Simulation summary

A manganese-on-copper substitution (MnCu) in tetragonal Pt₂CuAl (#123) (doped with 25% manganese) was studied in PBEsol+DMFT, where its largest lasting moment of a d shell in the paramagnet equals 3.773 μB and its largest instantaneous moment of a d shell equals 3.901 μB.
Within PBEsol+DMFT, a (010) film of ReFeP (about 8 Å thick, with Cr for the outermost Fe) is found to have a largest lasting moment of a d shell in the paramagnet of 3.192 μB and a largest instantaneous moment of a d shell of 3.497 μB.
Within PBEsol+DMFT, tetragonal Fe₄Al₃Si(110) (#123) (6.0-Å-thick slab) is found to have a largest lasting moment of a d shell in the paramagnet of 1.361 μB, a largest instantaneous moment of a d shell of 2.040 μB and a mass enhancement of the quasiparticles of 2.342.
Within PBEsol+DMFT, A15 V₃Au (#223) is found to have a largest lasting moment of a d shell in the paramagnet of 0.511 μB and a largest instantaneous moment of a d shell of 1.975 μB.